Compound  Space group  Theory  Result
HgCuBa2TlO5  I4mm  r²SCAN  states at Fermi level with spin-orbit coupling 0.15 per eV per atom
NiCoY2C  P4/mmm  r²SCAN  reflectance (450 nm) 46 %; reflectance (550 nm) 47 %; reflectance (633 nm) 49 %; reflectance (650 nm) 50 %
Sc6PS5  C2/m  r²SCAN  elastic constant (C46) 26.3 GPa
Zn2FeMn  P4mm  r²SCAN  nearest neighbours (Fe–Fe) 2.63 Å; nearest neighbours (Mn–Mn) 2.63 Å; nearest neighbours (Zn–Zn) 2.63 Å
InGaSn4  Immm  r²SCAN  interband ε2 (0.5 eV) 89; interband ε2 (0.75 eV) 94; interband ε2 (1 eV) 87; interband ε2 (1.25 eV) 61; interband ε2 (1.5 eV) 40; interband ε2 (2 eV) 23
Ir3MgLa2Si4  P-4m2  r²SCAN  elastic constant (C11) 214 GPa; elastic constant (C12) 96.8 GPa; elastic constant (C13) 112 GPa; elastic constant (C33) 214 GPa; elastic constant (C44) 72.7 GPa; elastic constant (C66) 35.3 GPa
RuVSrAs2  I-4m2  r²SCAN  shear modulus 24.7 GPa; Young's modulus 67.0 GPa; Poisson ratio 0.35; density 6.37 g/cm³; hydrostatic bulk modulus 76.8 GPa; universal anisotropy index 0.30
AlIn4Ca5  P4/mmm  r²SCAN  states at the Fermi level per eV per atom of its element (Ca 3d) 0.32; states at the Fermi level per eV per atom of its element (In 5s) 0.044; states at the Fermi level per eV per atom of its element (In 5p) 0.47; states at the Fermi level per eV per atom of its element (Al 3p) 0.47
GaCo4La4  C2/m  r²SCAN  electrons per atom (filled shells, Ga 4s) 1.2; band centre from the Fermi level (filled shells, Ga 4s) -6.71 eV; electrons per atom (filled shells, Ga 4p) 2.3; band centre from the Fermi level (filled shells, Ga 4p) -2.31 eV
ZrY2S5  Cmcm  r2SCAN+rVV10  field gradient Vzz (Y) 1.76 ×10²¹ V/m²; field gradient's asymmetry (Y) 0.38; field gradient Vzz (Zr) 7.81 ×10²¹ V/m²; field gradient's asymmetry (Zr) 0.35; quadrupole coupling size (Zr) 33.3 MHz; highest NQR line (Zr) 9.75 MHz
Ga4Mg3  Immm  r²SCAN  unscreened plasma energy of free electrons 8.37 eV; least unscreened plasma energy over polarisations 7.04 eV; lowest plasmon 13.24 eV; plasmonic quality −ε1/ε2 at 633 nm 0.95; sunlight absorbed by an opaque piece 16 %; daylight through a 10 nm film 10 %
CuRu5Zr6  Immm  r²SCAN  states at the Fermi level per eV per atom of its element (Zr 4d) 0.39; states at the Fermi level per eV per atom of its element (Ru 4d) 0.22; states at the Fermi level per eV per atom of its element (Cu 3d) 0.15
C10H40Mn2N10S6Sn2  P-1  HSE  theoretical least direct gap 3.20 eV; theoretical band gap with spin-orbit coupling 3.20 eV
Sn4Ga2Mn6Hf  P6/mmm  r²SCAN  nearest neighbours (Mn–Ga) 2.57 Å; nearest neighbours (Mn–Sn) 2.87 Å; nearest neighbours (Hf–Sn) 2.92 Å
BaKBP2O8  Cc  r²SCAN  electrons per atom (filled shells, K 3p) 6.0; band centre from the valence band top (filled shells, K 3p) -10.80 eV; electrons per atom (filled shells, Ba 5p) 5.9; band centre from the valence band top (filled shells, Ba 5p) -10.03 eV; electrons per atom (filled shells, B 2p) 1.1; band centre from the valence band top (filled shells, B 2p) -6.69 eV
Pt5Pd2Cr  I4/mmm  r²SCAN  bulk modulus 230 GPa